Calculated properties

When ZrNbN2 (P4/mmm, no. 123) is calculated with PBEsol+DMFT, the largest paramagnetic-state d-shell local moment at long times is 0.132 Bohr magnetons, the max. d-shell μ_inst is 1.608 Bohr magnetons and the QP mass enhancement is 1.108. We ran PBEsol+DMFT on CuCoP (F-43m, no. 216) and found that its largest paramagnetic-state d-shell local moment at long times is 0.260 Bohr magnetons, its max. d-shell μ_inst is 1.416 Bohr magnetons and its QP mass enhancement is 1.379. We ran PBEsol+DMFT on CuF3 (C2/m, no. 12) (-1.6% biaxial strain in the (001) plane) and found that its largest paramagnetic-state d-shell local moment at long times is 1.792 Bohr magnetons and its max. d-shell μ_inst is 1.840 Bohr magnetons. When MnScAlS2Se2 (P1, no. 1) is calculated with PBEsol+DMFT, the largest paramagnetic-state d-shell local moment at long times is 4.790 Bohr magnetons and the max. d-shell μ_inst is 4.812 Bohr magnetons. We ran PBEsol+DMFT on Ta10VMo (C2/m, no. 12) and found that its largest paramagnetic-state d-shell local moment at long times is 0.612 Bohr magnetons, its max. d-shell μ_inst is 1.951 Bohr magnetons and its QP mass enhancement is 1.097. When Ti3Mo3Ge2Si (P-62m, no. 189) is calculated with PBEsol+DMFT, the largest paramagnetic-state d-shell local moment at long times is 0.153 Bohr magnetons, the max. d-shell μ_inst is 1.754 Bohr magnetons and the QP mass enhancement is 1.149. When SrNiAuCd (R3m) is calculated with PBEsol+DMFT, the largest paramagnetic-state d-shell local moment at long times is 0.109 Bohr magnetons, the max. d-shell μ_inst is 0.898 Bohr magnetons and the QP mass enhancement is 1.275. When V2Mn (I4/mmm) (-1% biaxial strain in the (110) plane) is calculated with PBEsol+DMFT, the largest paramagnetic-state d-shell local moment at long times is 0.078 Bohr magnetons, the max. d-shell μ_inst is 1.870 Bohr magnetons and the QP mass enhancement is 1.225.